DFT results

When tetrakis(dimethylamido)zirconium adsorbed on a full inhibitor layer of bis(dimethylamino)dimethylsilane (bound by SiMe2(NMe2)2 + H* → SiC4H12N* + C2H7N; 2.1 per nm²) on amorphous SiO2 film surface with an areal OH density of 4.1/nm² (cell footprint 1.45 nm²) is calculated with transition-state theory on r²SCAN+rVV10 (remark: not checked against measurements; one patch of a glass that a learned potential made; the slab has a lower form; with estimated vibrations), the log10 of the first-order rate constant for molecular desorption in s⁻¹ at 150 °C is 11.6.
When (cyclopentadienyl)tris(dimethylamido)hafnium adsorbed on a full inhibitor layer of hexanethiol (bound by HexSH → C6H13S* + ½ H2; 5.7 per nm²) on bare Ru(0001) (1.57 nm² cell) is calculated with transition-state theory on optB88-vdW//r²SCAN+rVV10 (remark: not checked against measurements; with estimated vibrations), the log10 of the first-order rate constant for molecular desorption in s⁻¹ at 150 °C is 12.7.
We ran transition-state theory on optB88-vdW//r²SCAN+rVV10 on HfCl4 adsorbed on a full inhibitor layer of trichloro(propyl)silane (bound by Si(nPr)Cl3 + H* → SiC3H7Cl2* + HCl; 2.6 per nm²), less one molecule per cell, on NH2/NH-terminated amorphous Si3N4 (4.3 NH2/nm², 4.3 NH/nm²) (cell footprint 1.16 nm²) (remark: not checked against measurements; one patch of a glass that a learned potential made; the slab has a lower form; with estimated vibrations) and found that its log10 of the first-order rate constant for molecular desorption in s⁻¹ at 150 °C is 11.0 and its log10 of the first-order rate constant for molecular desorption in s⁻¹ at 250 °C is 12.5.
When PCl3 adsorbed on Si(110), with one H on each top Si atom (1.25 nm² cell) is calculated with transition-state theory on HSE06-D3(BJ)//r²SCAN+rVV10 (remark: not checked against measurements), the log10 of the first-order rate constant for molecular desorption in s⁻¹ at 150 °C is 12.2 and the log10 of the first-order rate constant for molecular desorption in s⁻¹ at 250 °C is 12.9.